[PET-MAD-S 1.6 (machine-learned potential)] Sn2NiCoIn2 in R3m, biaxial ε_∥ = +0.8%, (11-20) plane: strain energy = 1.195 meV per atom, direction-averaged in-plane stress σ_ip (positive for tension) = 1.252 GPa
[r²SCAN] MgSc2GeN4 in I-42m, -1.5% uniaxial strain along [100]: strain energy = 0.840 meV per atom, stress along the uniaxial loading direction (positive for tension) = -1.238 GPa
[rigid-ion Morse (force field)] n = 2 Ruddlesden–Popper Ti2Sr3O7, (100) in-plane biaxial strain of +1.5%, no out-of-plane cell relaxation: strain energy = 5.405 meV per atom, direction-averaged in-plane stress σ_ip (positive for tension) = 4.210 GPa
[MS1] Pb3Si3N8 in P-6, biaxial ε_∥ = -0.8%, (0001) plane: strain energy = 1.764 meV per atom, direction-averaged in-plane stress σ_ip (positive for tension) = -1.949 GPa
[PET-MAD-S 1.6 (machine-learned potential)] delafossite copper(I) gallium oxide in R-3m, shear strain of +2.25% between the [1-100] and [0001] directions: strain energy = 0.591 meV per atom, shear stress τ = 0.783 GPa
[rigid-ion Morse (force field)] hexagonal delafossite CuScO2, shear strain of +4.5% between the [11-20] and [1-100] directions: strain energy = 3.620 meV per atom, shear stress τ = 3.074 GPa
[r²SCAN] Cd2SeTe in P3m1, biaxial ε_∥ = +2%, (11-20) plane: strain energy = 4.888 meV per atom, direction-averaged in-plane stress σ_ip (positive for tension) = 1.344 GPa
[PET-OMat-S (machine-learned potential)] Tl2PtF6 in P-3m1, -1.5% [1-100] uniaxial strain: strain energy = 0.287 meV per atom, stress along the uniaxial loading direction (positive for tension) = -0.314 GPa
[SevenNet-l3i5 (machine-learned potential)] AuHgNi10 in C2/m, shear strain of +6.75% between the [010] and [100] directions: strain energy = 15.79 meV per atom, shear stress τ = 6.204 GPa
[PET-MAD-S 1.6+D3(BJ) (machine-learned potential)] Hf3S5Se in Cm, shear strain of +0.75% between the [010] and [100] directions: strain energy = 0.086 meV per atom, shear stress τ = 0.156 GPa
[PET-OMat-S (machine-learned potential)] Zr6GaP2 in P-62m, +1.5% biaxial strain in the (0001) plane: strain energy = 5.180 meV per atom, direction-averaged in-plane stress σ_ip (positive for tension) = 2.884 GPa
[PET-OMat-S (machine-learned potential)] InCoMn2N in P4/mmm, biaxial ε_∥ = -1%, (001) plane: strain energy = 1.756 meV per atom, direction-averaged in-plane stress σ_ip (positive for tension) = -2.644 GPa
[r²SCAN] c-trihafnium tetranitride, biaxial ε_∥ = -3%, (110) plane: strain energy = 27.05 meV per atom, direction-averaged in-plane stress σ_ip (positive for tension) = -13.46 GPa
[PBEsol] Ag2ZnSiO4 in Pc, -1.6% biaxial strain in the (001) plane: strain energy = 2.360 meV per atom, direction-averaged in-plane stress σ_ip (positive for tension) = -1.695 GPa
[GFN1-xTB (tight binding)] Sn3Ge2Si7 in P3m1, biaxial ε_∥ = -1%, (11-20) plane: strain energy = 1.666 meV per atom, direction-averaged in-plane stress σ_ip (positive for tension) = -1.132 GPa
[PBEsol] tetragonal BaTiO3 in P4mm, +2.4% uniaxial strain along [110], other dimensions held: strain energy = 6.814 meV per atom, stress along the uniaxial loading direction (positive for tension) = 7.405 GPa
[MACE-MPA-0+D3(BJ) (machine-learned potential)] SnSeO in P31, biaxial ε_∥ = +0.5%, (0001) plane: strain energy = 0.138 meV per atom, direction-averaged in-plane stress σ_ip (positive for tension) = 0.180 GPa
[MACE-MPA-0 (machine-learned potential)] γ-magnesium dihydride, -0.8% [010] uniaxial strain: strain energy = 0.144 meV per atom, stress along the uniaxial loading direction (positive for tension) = -0.578 GPa
[rev-vdW-DF2] SnPt3S3Se5 in Pm, -1% biaxial strain in the (001) plane: strain energy = 1.718 meV per atom, direction-averaged in-plane stress σ_ip (positive for tension) = -1.396 GPa
[PET-OMAD-S (machine-learned potential)] Hg2CdS2Se in R3m, biaxial ε_∥ = -2.25%, (0001) plane: strain energy = 7.284 meV per atom, direction-averaged in-plane stress σ_ip (positive for tension) = -2.010 GPa
[PET-OMat-S (machine-learned potential)] Mn6GaGe in P4/mmm, +2% biaxial strain in the (100) plane: strain energy = 3.076 meV per atom, direction-averaged in-plane stress σ_ip (positive for tension) = 2.042 GPa
[SevenNet-0 (machine-learned potential)] Cd4CaSr5 in P4/mmm, biaxial ε_∥ = -2%, (001) plane: strain energy = 1.869 meV per atom, direction-averaged in-plane stress σ_ip (positive for tension) = -0.477 GPa
[HISS] niobium monoarsenide in I41md, shear strain of +2.25% between the [001] and [110] directions: strain energy = 2.013 meV per atom, shear stress τ = 1.874 GPa
[r²SCAN] FePSe in P21/c, -1.5% [001] uniaxial strain: strain energy = 3.701 meV per atom, stress along the uniaxial loading direction (positive for tension) = -5.426 GPa
[PET-OMAD-S+D3(BJ) (machine-learned potential)] CaSr2Br6 in C2/m, +1.5% strain along [001], no Poisson relaxation: strain energy = 0.906 meV per atom, stress along the uniaxial loading direction (positive for tension) = 0.600 GPa
[r²SCAN] Al3Pt2 in P-3m1, -2.4% [0001] uniaxial strain (remark: doubtful): strain energy = 8.449 meV per atom
[PBEsol] dihafnium sulfide in P63/mmc, -2.4% [1-100] uniaxial strain: strain energy = 5.843 meV per atom, stress along the uniaxial loading direction (positive for tension) = -3.885 GPa
[EAM (force field)] AlPdMg2 in P4/mmm, -3.6% [100] uniaxial strain: strain energy = 0.341 meV per atom, stress along the uniaxial loading direction (positive for tension) = -0.144 GPa
[MEAM (force field)] Fe4CoNi15 in P4/mmm, -3% uniaxial strain along [110]: strain energy = 8.962 meV per atom, stress along the uniaxial loading direction (positive for tension) = -8.986 GPa
[r²SCAN] Ba2MgF6 in I4/mmm, +2.25% shear strain between [001] and [100]: strain energy = 0.968 meV per atom, shear stress τ = 0.935 GPa
[r²SCAN] Zn5Ag in Cmmm, biaxial ε_∥ = +1.2%, (001) plane (remark: doubtful): strain energy = 1.420 meV per atom
[PET-OMat-S (machine-learned potential)] baddeleyite-type TiO2 in P21/c, +2% uniaxial strain along [010]: strain energy = 2.939 meV per atom, stress along the uniaxial loading direction (positive for tension) = 4.760 GPa